{"compound": "BaH2", "space_group": "Pnma", "system": "Y substituting for Ba, 1 in 8", "method": "r2SCAN meta-GGA", "substitution energy E_sub [eV]": 0.70}